Simulation summary

Q: What does r2SCAN give for monoclinic MoBa2Li2O6 (C2/m)?
A: The formation energy is -2.58 eV/atom.

Q: What does r2SCAN give for tetragonal IrSrN (P42/mmc)?
A: The formation energy is -0.72 eV/atom.